Computed values

1. Sc-Ni-In compound Sc4NiIn3 (space group P4/mmm, No. 123), neutral Sc monovacancy (13-fold site), 32-atom host supercell: r²SCAN+rVV10 (remark: doubtful) total spin magnetic moment of the cell 3.422 μ_B
2. potassium indium tungsten oxide (KInW2O8) (space group P-3m1, No. 164), neutral native K interstitial, 36-atom host supercell: CAM-B3LYP total spin magnetic moment of the cell 1 μ_B, max. atomic spin moment ms 0.060 μ_B
3. ZrS3 (space group P21/m), V substituting for Zr, 1 in 8: vdW-DF2 total spin magnetic moment of the cell 1 μ_B, max. atomic spin moment ms 1.071 μ_B
4. CrRbO3Cl (space group P2_1/c, No. 14), neutral Li interstitial, 24-atom host supercell: LAK total spin magnetic moment of the cell 1 μ_B, max. atomic spin moment ms 0.599 μ_B
5. ZrMnGa5 (space group P4/mmm), Pb substituting for Ga (12-fold site), 1 in 20: r²SCAN (remark: doubtful) total spin magnetic moment of the cell 9.806 μ_B
6. manganese aluminum silicide (MnAlSi) (space group Pnma, No. 62), neutral Al monovacancy, 24-atom host supercell: GGA-PBEsol (remark: doubtful: the cell isn't fully relaxed) total spin magnetic moment of the cell 2.875 μ_B, max. atomic spin moment ms 0.595 μ_B
7. ZnCr2GeO6 (space group R3), Sn substituting for Ge, 1 in 4: vdW-DF-C09 total spin magnetic moment of the cell 24 μ_B, max. atomic spin moment ms 2.833 μ_B
8. U2RuGa8 (space group P4/mmm), In substituting for Ga (site 2 of 3), 6.25% In: r²SCAN (remark: not the ground state; doubtful) total spin magnetic moment of the cell 9.436 μ_B
9. B4P2AsSb (space group P-4m2, No. 115), neutral native P interstitial, 32-atom host supercell: mBJ total spin magnetic moment of the cell 1 μ_B, max. atomic spin moment ms 0.262 μ_B
10. 8H-ZnS (space group P6_3mc, No. 186), I replacing S (site 1 of 4), 1/32 substitution: r²SCAN (remark: doubtful: the moment doesn't fit the electron count, so bands are partly filled on this k-mesh) total spin magnetic moment of the cell 0.778 μ_B, max. atomic spin moment ms 0.050 μ_B
11. tantalum chloride (TaCl4) (space group C2/m, No. 12), neutral Cl monovacancy (site 2 of 3), 40-atom host supercell: optB88-vdW (remark: doubtful: the moment doesn't fit the electron count, so bands are partly filled on this k-mesh) total spin magnetic moment of the cell 0.840 μ_B, max. atomic spin moment ms 0.116 μ_B
12. ordered GaSe0.75S0.25 (space group Pmn2_1, No. 31), neutral Ga monovacancy (site 1 of 4), 32-atom host supercell: rVV10 (remark: doubtful) total spin magnetic moment of the cell 0.161 μ_B, max. atomic spin moment ms 0.018 μ_B
13. ZnK2Si2O6 (space group C222_1, No. 20), N replacing O (site 1 of 4), 1/24 substitution: r²SCAN+rVV10 total spin magnetic moment of the cell 1 μ_B, max. atomic spin moment ms 0.566 μ_B
14. cubic elpasolite InKCs2Cl6, Hg replacing In, 1/4 substitution: r²SCAN total spin magnetic moment of the cell 1 μ_B, max. atomic spin moment ms 0.151 μ_B
15. chromium lithium silicide (Cr9Li2Si16) (space group P1, No. 1), closely spaced dopants: LDA (remark: doubtful: the moment doesn't fit the electron count, so bands are partly filled on this k-mesh) total spin magnetic moment of the cell 2.405 μ_B, max. atomic spin moment ms 0.476 μ_B
16. HfSeH2 (space group R3m, No. 160), neutral H monovacancy (site 2 of 2), 32-atom host supercell: GGA-PBEsol (remark: doubtful) total spin magnetic moment of the cell 0.111 μ_B, max. atomic spin moment ms 0.007 μ_B
17. potassium sodium osmium chloride (KNaOsCl6) (space group P312, No. 149), Pb replacing Na, 1/6 substitution: r²SCAN+rVV10 total spin magnetic moment of the cell 11 μ_B, max. atomic spin moment ms 1.333 μ_B
18. NiAg2Sr2O2Se2 (space group I4/mmm, No. 139), neutral native Sr interstitial, 36-atom host supercell: HSE12s (remark: doubtful: the run may have ended in a false, metastable or unconverged electronic or spin state) total spin magnetic moment of the cell 2.08 μ_B, max. atomic spin moment ms 1.619 μ_B
19. perovskite GaYO3 (space group Pnma, No. 62), Cd replacing Y, 1/8 substitution: LDA total spin magnetic moment of the cell 0.956 μ_B, max. atomic spin moment ms 0.137 μ_B
20. zinc telluride (ZnTe), Sn replacing Te, 1/16 substitution: PBEsol+U (remark: doubtful) total spin magnetic moment of the cell 0.001 μ_B, max. atomic spin moment ms 0.000 μ_B
21. Ti-Mn-Pt-Al compound TiMnPtAl (space group F-43m, No. 216), Co replacing Pt, 1/8 substitution: LDA (remark: doubtful: the moment doesn't fit the electron count, so bands are partly filled on this k-mesh) total spin magnetic moment of the cell 0.778 μ_B, max. atomic spin moment ms 0.936 μ_B
22. cadmium zinc oxide (CdZn2O3) (space group Pm, No. 6), N replacing O (site 4 of 6), dopant: N, 4.17%: r²SCAN+D4 total spin magnetic moment of the cell 1 μ_B, max. atomic spin moment ms 0.588 μ_B
23. magnesium hafnium nitride (MgHfN2) (space group I4_1/amd, No. 141), Au replacing Mg, 1/8 substitution: HSE (remark: doubtful) total spin magnetic moment of the cell 0.500 μ_B, max. atomic spin moment ms 0.189 μ_B
24. ordered Mg3In0.5Al0.5 (space group P4/mmm, No. 123), Mn replacing Mg (next to 4 In and 8 Mg), 1/24 substitution: GGA-PBEsol (remark: doubtful) total spin magnetic moment of the cell 3.173 μ_B
25. Li2CrF6 (space group P42/mnm), Zn substituting for Li, 1 in 8: r²SCAN+rVV10 total spin magnetic moment of the cell 9 μ_B, max. atomic spin moment ms 2.075 μ_B
26. silver nickel oxide (Ag2NiO2) (space group R-3m, No. 166), N replacing O, dopant: N, 12.5%: r²SCAN (remark: doubtful) total spin magnetic moment of the cell 2.128 μ_B
27. Dion–Jacobson Nb2BiCsO7, neutral Nb monovacancy, 44-atom host supercell: GGA-PBEsol total spin magnetic moment of the cell 1 μ_B, max. atomic spin moment ms 0.621 μ_B
28. Ga6In2AsSe7 (space group P1, No. 1), dopant pair: middle: r²SCAN+D3(BJ) total spin magnetic moment of the cell 0.000 μ_B, max. atomic spin moment ms 0.000 μ_B
29. strontium silver fluoride (SrAg6F8) (space group R-3, No. 148), O replacing F (7-fold site), 1/24 substitution: r²SCAN total spin magnetic moment of the cell 1 μ_B, max. atomic spin moment ms 0.318 μ_B
30. lead zirconium titanium oxide (Pb2ZrTiO6) (space group Cm, No. 8), N replacing O (next to 2 Zr), 1/18 substitution: r²SCAN total spin magnetic moment of the cell 1 μ_B, max. atomic spin moment ms 0.686 μ_B
31. CuRaB2O5 (space group C2, No. 5), Fe replacing Cu, 1/6 substitution: GGA-PBEsol total spin magnetic moment of the cell 9 μ_B, max. atomic spin moment ms 3.537 μ_B
32. hafnium zirconium tin selenide (HfZr2SnSe8) (space group P-3m1, No. 164), vanadium replacing Hf, 1/4 substitution: r²SCAN+D3(BJ) (remark: doubtful) total spin magnetic moment of the cell 1.031 μ_B